Computed values

PBE+D3(BJ) gives CuAu-ordered GaAs0.5P0.5 a G_VRH of 45.65 GPa, a Hill-averaged Young's modulus of 114.5 GPa, an ω_max(Γ) of the simulation cell of 353.9 cm^-1, an energy of mixing ΔE_mix (reference states: GaAs and GaP, both in space group F-43m) of 7.471 meV atom⁻¹, a Poisson's ratio (Voigt–Reuss–Hill average) of 0.254 and a longitudinal sound velocity vl (polycrystalline) of 5.448 km/s.
DFT (PBE) predicts that a neutral vacancy on the F sublattice in ordered Ba0.25Sr0.75F2 (space group No. 221) (supercell size: 24 atoms, reference: pure elements) has an energy of formation of 6.43 eV.
DFT (PBE) predicts that a (010) slab of NiFe5 (space group No. 65) (18.1-Å-thick slab) has an average nearest-neighbour interatomic distance of 2.453 angstrom, a film thickness (nucleus to nucleus) of 16.02 angstrom and a minimum distance between any two atoms of 2.425 angstrom.
MACE-MPA-0+D3(BJ) (machine-learned potential) predicts that ordered Mg0.25Cd0.75O (space group No. 6) has an average volume per atom of 15.3 Å^3/atom.
DFT (PBE) gives a (010) slab of Si2GeN4 (space group No. 11) (7.4-Å-thick slab) (remark: doubtful: it includes the strain energy of another functional's geometry) a surface energy γ of 2.44 J m⁻².
DFT (r2SCAN) gives Mg substituting for Sn in SnSi6C (space group P1) (1 in 4) (remark: doubtful: it includes the strain energy of another functional's geometry) a substitution energy of -0.16 eV.
DFT (PBEsol) gives a (11-20) slab of Co3Fe (space group No. 187) (4.9-Å-thick slab) (remark: doubtful: the cells may differ in a second way, such as a distortion that only some of them made, so their differences needn't come from the stated change) a surface energy γ of 2.82 J m⁻².
LAK gives a (001) slab of RbF (space group No. 225) (13.7-Å-thick slab) an ionization potential of 6.13 eV.
DFT (PBE) gives a neutral vacancy on the Mn sublattice (next to 4 Mn and 4 Si) in inverse Heusler CoMn2Si (32-atom supercell) (remark: doubtful) a mean outward displacement of first-shell atoms from the defect site of -0.092 angstrom and a largest atomic shift in the host crystal of 0.095 angstrom.
DFT (r2SCAN) predicts that a (100) slab of Ir2TaZrSi2 (space group No. 31) (3.9-Å-thick slab) has a density of states N(E) averaged over approximately EF ± 0.2 eV of 0.598 states/eV per atom.
MACE-MPA-0+D3(BJ) (machine-learned potential) gives ZrSi2N4 (space group No. 6) an average volume per atom of 11.9 Å^3/atom.
hybrid DFT (HSE06) predicts that a (001) slab of rutile VO2 (4.2-Å-thick slab) has a calculated E_gap of 1.85 eV. As measured, bulk VO2 (monoclinic) has a band gap of 0.6 eV (semiconducting phase, approximate value).
DFT (PBEsol) predicts that Al3ScO6 (space group No. 146) has an a of 4.918 angstrom and a cell length c of 13.22 angstrom.
WC gives a (10-10) slab of Hf2CN (space group No. 164) (10.9-Å-thick slab) a density of states N(E) averaged over approximately EF ± 0.2 eV of 0.486 states/eV per atom.
SevenNet-l3i5 (machine-learned potential) gives Sb substituting for Pb in PbCdTe2 (space group R-3m) (1 in 7) a substitution energy of 0.73 eV.
DFT (r2SCAN) gives a (10-10) slab of Al2Ru6Nb3Ti (space group No. 164) (3.8-Å-thick slab) a density of states N(E) averaged over approximately EF ± 0.2 eV of 0.786 states/eV per atom.
DFT (PBE) predicts that Zn substituting for Ni in FeCo2Ni (space group P4/mmm) (12.5% Zn) has a density of states N(E) averaged over approximately EF ± 0.4 eV of 0.940 states/eV per atom, a spin polarization near the Fermi level of -54.29 %, a net spin magnetisation per cell of 50.86 μ_B and a largest local magnetic moment (spin contribution) of 2.671 μ_B.
r2SCAN+rVV10 gives a (10-10) slab of ordered W0.5Mo0.5Si (space group No. 164) (10.7-Å-thick slab) (remark: doubtful: it includes the strain energy of another functional's geometry) a surface energy γ of 2.47 J m⁻².
DFT (LDA) gives AgYSe2 (space group No. 156) (remark: without LO-TO splitting) an ω_max(Γ) of 215 cm^-1.
DFT (PBE) gives a neutral vacancy on the Si sublattice (site 3 of 5) in ordered Ge0.5Si2.5N4 (space group No. 6) (28-atom supercell) a mean outward displacement of first-shell atoms from the defect site of 0.137 angstrom and a largest atomic shift in the host crystal of 0.182 angstrom.
DFT (LDA) predicts that ordered SrZr0.5Ti0.5O3 (space group No. 87) has a calculated minimum vertical band gap of 2.797 eV.
PBE0@PBE gives Cd3SeTe2 (space group No. 156) a calculated E_gap of 1.61 eV.
SevenNet-l3i5+D3(BJ) (machine-learned potential) gives ordered Cd0.5Zn0.5Te (space group No. 160) a formation energy per atom of -0.37 eV per atom.
DFT (PBE) predicts that the (001) surface of ZnWO4 (space group P2/c) (10.0 Å film) has an EA of 4.52 eV.
DFT (PBE) gives Lu at the Ca position in ordered Sr0.5Ca0.5F2 (space group No. 123) (1 of 4 replaced) an a of 4.021 angstrom, a cell length c of 5.778 angstrom, an average of the 8 shortest interatomic distances from the doping site of 2.295 angstrom and a volume change per atom of 1.286 %.
DFT (r2SCAN) gives a (001) slab of C54-TiSi2 (12.8-Å-thick slab) an E_vac − EF of 3.58 eV. Experiment gives TiSi2 (Fddd) a work function of 3.95 eV.
DFT (PBE) gives L10 PdCo an average volume per atom of 13.4 Å^3/atom.
hybrid DFT (HSE06) predicts that an atomically thin sheet of ordered GeI1.25Br0.75 has a calculated E_gap of 2.75 eV.
r2SCAN+rVV10 gives an atomically thin sheet of 4H-SnS2 (space group No. 186) (3-layer stack) an ionization potential of 6.98 eV. Experiment gives SnS2 (P-3m1) an ionisation energy of 6.44 eV (single crystal, 300 K, slight surface contamination, possible band bending, XPS).
DFT (PBE) gives a (11-20) slab of BiNaF4 (space group No. 166) (4.1-Å-thick slab) an EA of 2.48 eV.
DFT (PBE) gives Pd substituting for Ni in PtNiSi2 (space group Pmc21) (1 in 8) a substitution energy of 0.09 eV.
SCAN gives InSc5N6 (space group No. 12) a calculated E_gap of 0.93 eV.